Simulation summary

Crystal	Symmetry	Functional	Result
tetragonal AlGeZr₄	I422, #97	r2SCAN	field gradient Vzz (Zr) 6.50 ×10²¹ V/m²; field gradient's asymmetry (Zr) 0.78; quadrupole coupling size (Zr) 27.6 MHz; highest NQR line (Zr) 7.58 MHz; field gradient Vzz (Al) 3.27 ×10²¹ V/m²; field gradient's asymmetry (Al) 0.00
tetragonal AsCo₂GeSr	I4mm, #107	r2SCAN	field gradient Vzz (As) 8.52 ×10²¹ V/m²; field gradient's asymmetry (As) 0.07; quadrupole coupling size (As) 64.1 MHz; highest NQR line (As) 32.1 MHz
rhombohedral Ge₃LiSbTe₅	R3m, #160	r2SCAN+rVV10	field gradient Vzz (Li) 0.006 ×10²¹ V/m²; field gradient's asymmetry (Li) 0.00; quadrupole coupling size (Li) 0.0059 MHz; highest NQR line (Li) 0.003 MHz; field gradient Vzz (Sb) 3.25 ×10²¹ V/m²; field gradient's asymmetry (Sb) 0.00
tetragonal Ag₂Zr₃	I4/mmm, #139	r2SCAN	field gradient Vzz (Ag) -5.26 ×10²¹ V/m²; field gradient's asymmetry (Ag) 0.02
Ca2PdAs	P21/m	r2SCAN	field gradient Vzz (As) -5.41 ×10²¹ V/m²; field gradient's asymmetry (As) 0.10; quadrupole coupling size (As) 40.7 MHz; highest NQR line (As) 20.4 MHz
trigonal Ba₃Se₂Te	P3̄m1, #164	r2SCAN+rVV10	field gradient Vzz (Te) 3.15 ×10²¹ V/m²; field gradient's asymmetry (Te) 0.00; field gradient Vzz (Se) -0.80 ×10²¹ V/m²; field gradient's asymmetry (Se) 0.00
orthorhombic CaO₇P₂Pd	Imma, #74	r2SCAN	field gradient Vzz (Ca) -4.07 ×10²¹ V/m²; field gradient's asymmetry (Ca) 0.23; quadrupole coupling size (Ca) 4.02 MHz; highest NQR line (Ca) 0.857 MHz; field gradient Vzz (P) 4.94 ×10²¹ V/m²; field gradient's asymmetry (P) 0.69
orthorhombic CrCu₅Pd₆	Cmmm, #65	r2SCAN	field gradient Vzz (Cr) -1.75 ×10²¹ V/m²; field gradient's asymmetry (Cr) 0.15; quadrupole coupling size (Cr) 6.35 MHz; highest NQR line (Cr) 3.19 MHz